Simulation summary

PBEsol run on orthorhombic ReRb3O4 (Imm2, no. 44), -1.2% axial strain in the [001] direction finished: longest Re bond length in the first coordination shell = 1.821 Å, strain averaged over the two transverse directions = 0.211 %